Calculated properties

| formula | symmetry | theory | direct absorption at 589 nm [per μm] |
|---|---|---|---|
| Li3TiV2O6 | P-1 | r2SCAN+U shifted to the HSE06 gap | 29 |
| Na2Cr2TiS6 | C2/m | r2SCAN shifted to the HSE06 gap | 21 |
| tetragonal CsAuBr3 perovskite | I4/mmm | r2SCAN+rVV10 shifted to the HSE06 gap | 37 |
| Y3Re2O10 | C2/m | r2SCAN shifted to the HSE06 gap | 14 |